DFT results

DFT (r2SCAN) gives NiSr₂O₂Cl₂ in No. 139 (no spin) a mean density of states in a window of roughly ±0.4 eV centred on EF of 0.491 states/eV per atom.

DFT (LDA) gives Ca2CoAu3 in C2/m a mean density of states in a window of roughly ±0.4 eV centred on EF of 0.914 states/eV per atom and a largest single-site spin moment (m_max) of 0.674 μ_B.

WC predicts that Hg₃SnCd₂Te₆ in No. 8 (at 4 GPa) has a mean density of states in a window of roughly ±0.4 eV centred on EF of 0.315 states/eV per atom.

mBEEF predicts that Co3Al2Si in P4/mmm (spins alternating (110) planes) has a mean density of states in a window of roughly ±0.4 eV centred on EF of 0.450 states/eV per atom and a largest single-site spin moment (m_max) of 0.743 μ_B.

SOGGA predicts that Sn₂CuPd₉ in No. 123 (+2% uniaxial strain along [110]) has a mean density of states in a window of roughly ±0.4 eV centred on EF of 0.814 states/eV per atom.

SG4 predicts that AuScHg in No. 63 has a mean density of states in a window of roughly ±0.4 eV centred on EF of 0.525 states/eV per atom and an energy relative to the P6̄2m phase of -32.02 meV per atom.

HISS predicts that Fe9Al2In in P-3m1 has a mean density of states in a window of roughly ±0.4 eV centred on EF of 0.354 states/eV per atom, a spin polarization near the Fermi level of -39.37 % and a largest single-site spin moment (m_max) of 3.092 μ_B.

optPBE-vdW gives Ru₄Fe₅Si₃ in No. 44 (on the lattice of Fe5Co4Si3) a mean density of states in a window of roughly ±0.4 eV centred on EF of 0.773 states/eV per atom, a spin polarization near the Fermi level of 16.80 % and a largest single-site spin moment (m_max) of 2.502 μ_B.